HSE06 ΔSCF gives an O atom (bonded to 1 Si at 1.64 Å and 1 Al at 1.91 Å with an angle of 123°; bonded to the added Si; 0.4 Å into the amorphous Al2O3 from the interface) at a Ga dangling bond (backed by two As and one O) with Si in place of the Ga (charge +1; spin moment 1 μB; 0.5 Å into the In0.5Ga0.5As from the interface) in a stack of Al$_2$O$_3$-covered, cation-terminated In$_{0.5}$Ga$_{0.5}$As(001) (remark: atoms' shifts narrowly missed their lab check; one small model of the interface; the alloy is an ordered stand-in; the mean of any spin-split line; the defect has rebonded away from its first site) a defect-induced shift in the O 1s binding energy of the same atom of 1.00 eV.

HSE06 on r2SCAN geometries gives an In atom (bonded to 6 O; to 5 O without the defect; 3.78 Å from the defect) at an O vacancy (charge 0; the missing O was bonded to 3 In; nearest metals In at 1.5 Å, In at 1.9 Å, In at 2.7 Å, In at 2.8 Å and Zn at 2.9 Å) in amorphous InZnO_x (In/Zn = 5/1) (remark: such values missed their lab check, which had only other elements; a learned potential made the glass) a C_Q(¹¹⁵In) of 116 MHz.

DFT-r2SCAN predicts that an O atom (bonded to 3 In; 3.14 Å from the defect) at an O vacancy (charge 0; the missing O was bonded to 4 In; nearest metals In at 1.9 Å, In at 2.1 Å, In at 2.3 Å, In at 2.8 Å and In at 3.9 Å) in amorphous In2O3 (remark: not checked against measurements; a learned potential made the glass; the structure isn't a minimum in HSE06; it may ionize in a larger cell; with the core hole its sign may differ) has an O 1s binding energy shift in the initial-state approximation, relative to the O mean in the pristine film of -0.61 eV and an initial-state O 1s core-level binding energy shift relative to the same atom in the defect-free structure of 0.09 eV.

HSE06 on r2SCAN geometries predicts that AlP (F-43m) with Mg replacing 3.12% of the Al atoms (7.6×10²⁰ cm⁻³) (periodic charge-neutral doping, pristine r2SCAN lattice constants, SOC not included) (remark: not checked against measurements) has a distance of E$_F$ below the VB edge (undoped host, equal number of holes, jellium countercharge) of 0.139 eV.

BEEF-vdW on rev-vdW-DF2 geometries gives an ordered monolayer of the phosphonic acid C18H39O3P (R-PO(OH)2 → RPO3* + H2, R = octadecyl) on pristine (111) facet of Rh (areal density 4.6 nm⁻², 2-molecule supercell) (remark: not checked against measurements) a reaction energy per molecule relative to the uncoated surface and gas-phase molecules (negative = favorable) of -1.16 eV and a substrate workfunction (WF) before SAM deposition of 5.36 eV.

HISS predicts that Zn_Al point defect close to the interface of amorphous Al$_2$O$_3$ on amorphous In$_3$GaZn$_2$O$_8$ (5.2 Å into the amorphous Al2O3 from interface 1, at a site bonded to 5 O, Fermi level at the VBM of amorphous In3GaZn2O8, against hcp Zn and fcc Al) (remark: one site in one model; a hybrid's energy for a metal is a doubtful reference; not checked against measurements) has a formation energy, charge state 0 of 6.71 eV and a formation energy, charge state -1 of 7.84 eV.

optB86b-vdW gives a bilayer of α-In2Se3-type Ga2S3 (fourfold side up) on α-In2Se3-type Ga2S3 (fourfold side down) sliding from AbBcA BcAaB to AbBcA CaBbC stacking (sites labeled bottom to top, uppercase for anions and lowercase for cations) (remark: not checked against measurements) a peak interlayer shear stress (out of AbBcA BcAaB stacking) of 391 MPa.

HSE06 ΔSCF gives an Al atom (bonded to 3 O at 1.74 to 1.77 Å and 1 N at 1.81 Å; bonded to the added N; 0.3 Å into the amorphous InGa3Zn2O8 from the interface) at an O vacancy with added NH (charge 0; 0.6 Å into the amorphous Al2O3 from the interface) in a stack of amorphous Al2O3 on amorphous InGa3Zn2O8 (remark: atoms' shifts narrowly missed their lab check; one small model of the interface; includes a wider rearrangement of the stack; the frozen core made Al's shifts 12% off in test molecules; includes this model's interface dipole) a core-level shift (CLS) of Al 2p from its mean binding energy inside the pristine (defect-free) amorphous Al$_2$O$_3$ of -0.74 eV.

DFT-HSE06 gives a Cr dopant on a Hf site in HZO (HfZrO$_4$) [Pc] (N↑ − N↓ equivalent to 1 μB at q = +1 and 2 μB at q = 0) (remark: such values missed their lab check) a Franck–Condon energy E$_{FC}$ in final charge state +1, from the ground-state geometry of initial charge state 0 of 1.19 eV, a dimensionless Huang–Rhys coupling constant S for the defect relaxing in charge state +1 from its charge 0 geometry of 34, an effective mode energy in charge state +1, one-dimensional +1/0 configuration coordinate of 30 meV, a Franck–Condon energy E$_{FC}$ in final charge state 0, from the ground-state geometry of initial charge state +1 of 1.33 eV, a dimensionless Huang–Rhys coupling constant S for the defect relaxing in charge state 0 from its charge +1 geometry of 40 and an effective mode energy in charge state 0, one-dimensional +1/0 configuration coordinate of 29 meV.

ωB97M-V//r2SCAN+rVV10 gives the etch reaction SnF4(s) + 4 CF3COOH(g) → Sn(CF3COO)4(g) + 4 HF(g) of SnF$_4$ bulk [I4/mmm] (remark: only r2SCAN+rVV10 has a lab check's verdict) an overall reaction energy, normalised to the number of atoms removed of 1.77 eV.

r2SCAN+rVV10//rev-vdW-DF2 gives Al(CH3CH(CH2)CH3)(Me-amd) adsorbed on Al-terminated NiAl(100) (Me-amd: N,N'-dimethylacetamidinate) (remark: the same calculation in rev-vdW-DF2 missed its lab check) a reaction energy to form it from solid aluminum and gaseous CH$_4$, NH$_3$ and H$_2$ of 3.68 eV.

DFT-r2SCAN gives a Bi dopant on an Al site in magnesium aluminate spinel [Fd$\bar{3}$m] an unpaired electron count at charge +2 of 0.0, an unpaired electron count at charge +1 of 1, an unpaired electron count at charge 0 of 0.0, an unpaired electron count at charge -1 of 1, an unpaired electron count at charge -2 of 0.0 and an unpaired electron count at charge -3 of 1.

harmonic transition-state theory on RPBE//rev-vdW-DF2 predicts that the dissociation of adsorbed ScBr$_3$ into adsorbed ScBr$_2$ and Br on Al/Sc-terminated Al$_3$Sc(111) with 16.4 preadsorbed Al atoms per nm² (simulation cell of 1.16 nm² in the surface plane) (remark: the surface itself rearranges; the barrier may be too high, as the path starts above the reactants' lowest state; may be too fast, as any rise to the separated fragments isn't counted) has a decadic logarithm of the forward rate coefficient in s⁻¹ at 200 °C of 2.9, a decadic logarithm of the forward rate coefficient in s⁻¹ at 300 °C of 4.6 and a decadic logarithm of the forward rate coefficient in s⁻¹ at 400 °C of 5.8.

rev-vdW-DF2 gives the reaction Cu(hfac)2(g) + CH3CH2OH(g) → Cu(s) + 2 Hhfac(g) + CH3CHO(g) (Hhfac: hexafluoroacetylacetone (enol), hfac: hexafluoroacetylacetonate) (remark: this method missed its lab check, putting depositions too far uphill) a ΔE$_{el}$ for the reaction of -0.17 eV, a free energy change of the reaction at 200 °C, 1 bar of each gas of -1.21 eV, a free energy change of the reaction at 300 °C, 1 bar of each gas of -1.40 eV and a free energy change of the reaction at 400 °C, 1 bar of each gas of -1.59 eV.

HSE06//r2SCAN+rVV10 predicts that germanium (110), monolayer hydrogen-terminated (one H per top Ge atom), after 8.8 H per nm² are replaced by chlorine (lateral cell area of 1.36 nm²) (remark: r2SCAN+rVV10 missed its lab check on level shifts) has a valence band maximum of the slab's upper half relative to vacuum of -6.50 eV and a lowest unoccupied state in the upper half of the slab, referenced to the vacuum level of -5.08 eV.

PBEsol ΔSCF on r2SCAN+rVV10 geometries gives a C atom (bonded to H and 2 C) of intact adsorbed Pt(MeCp)Me3 on pristine ruthenium (0001) substrate (surface concentration Γ = 0.99 nm⁻²) (remark: its lab check passed, but had no case like this; partly dissociated, with a bond stretched by over 18%; at best metastable, as a reacted form is lower) a BE(C 1s) relative to the Fermi edge with single-line experimental calibration of 283.64 eV.

PBEsol (partly with r2SCAN force constants) + T-matrix and Boltzmann transport gives interstitial Na in wurtzite GaN [P63mc] (charge +1, no free-carrier scattering, 1e20 defects/cm³) (remark: the same calculation in r2SCAN missed its lab check on dopants that give free carriers; the defect's scattering is probably a little low) a defect contribution to the mean phonon scattering rate at 1 THz of 0.040 ns⁻¹, a defect contribution to the mean phonon scattering rate at 1.5 THz of 0.22 ns⁻¹, a defect contribution to the mean phonon scattering rate at 2 THz of 0.72 ns⁻¹, a defect contribution to the mean phonon scattering rate at 3 THz of 4.9 ns⁻¹, a defect contribution to the mean phonon scattering rate at 4 THz of 57 ns⁻¹ and a defect contribution to the mean phonon scattering rate at 6 THz of 91 ns⁻¹.

PBE0-D3(BJ)/SMD//B3LYP-D4 with no outer waters gives the aqueous conversion of [NiF4(H2O)2]⁻ (octahedral, doublet) to [NiF4(H2O)]⁻ (square pyramidal, doublet) (balanced with H2O(l)) (remark: not checked against measurements) a standard free energy change ΔG° at 25 °C of 7.8 kJ/mol.

r2SCAN+rVV10 predicts that antipolar orthorhombic (Pbca) ZrO2 (clamped to the polar phase's (101) plane at -1% biaxial strain, in its own lowest orientation) has an effective CN of Zr of 6.8, an average bond length of Zr of 2.145 Å, an effective CN of O of 3.4 and an average bond length of O of 2.143 Å.

DFT (LDA) predicts that Ruddlesden-Popper-type Ba$_4$Hf$_3$O$_{10}$ ((001) film, -2% biaxial strain, Cmce, axes of the ideal Ruddlesden-Popper cell with a ≤ b) (remark: the same calculation in r2SCAN+rVV10 missed its lab check; r2SCAN+rVV10 missed a lab check of how strain shifts anatase's soft mode) has a frequency of the a-polarised soft phonon of 207 cm-1, a frequency of the soft mode polarized along b of 207 cm-1, a polar soft-mode frequency ω$_{SM}$ along c of 140 cm-1, a fractional soft-mode contribution to ε$_{ion}$ along a of 0.18, a fraction of the b-axis ionic permittivity due to the soft mode of 0.18 and a soft-mode share of the c-axis lattice permittivity of 0.16.

optB88-vdW//rev-vdW-DF2 gives SiH$_4$* on Si-terminated C54-TiSi$_2$(111) precovered by I* at 6.6 nm⁻² (simulation cell of 1.36 nm² in the surface plane) (remark: the same calculation in rev-vdW-DF2 missed its lab check on clean surfaces; the surface itself rearranges; an adsorbed state may be short-lived) an adsorption energy E$_{ads}$ (negative = bound) of -0.27 eV.

DFT-HSE06 predicts that Sc on Hf's site next to a vacancy of O in monoclinic HfO2 [P21/c] (on the O site with 4 Hf neighbours at a mean 2.20 Å, net spin 1 μB at charge 0 and 0 μB at charge -1, in a metastable form at charge 0) (remark: such barriers missed their lab check, and real ones can be far lower) has an E$_b$,n (classical, CC diagram, q = 0 before capture) of 0.15 eV and an E$_b$ (Marcus), electron capture, q = 0 of 0.14 eV.

LAK on r2SCAN geometries gives Ce-substituted rutile GeO$_2$ (P42/mnm) ([Ce] = 1.5×10²¹ cm⁻³, 4.17% of Ge sites) (neutral dopant array, unrelaxed cell (undoped r2SCAN lattice), site symmetry mmm, SOC off) (remark: not checked against measurements; another form is close in energy, and other methods may prefer it; other states lie between the host-like edges) a calculated HOMO–LUMO gap of the doped supercell over the sampled k-points of 2.678 eV.

r2SCAN+rVV10 gives an O vacancy near the interface of amorphous SiO$_2$ on single-layer MoS$_2$ (at a depth of 6.5 Å in amorphous SiO$_2$ from interface 2, 2-fold coordinated by Si) (remark: one site in one model; one charge is only metastable; includes a wider rearrangement of the stack; the same calculation in HSE06 missed its lab check) a (+2/0) charge transition level above the VBM of monolayer MoS$_2$ of -0.93 eV.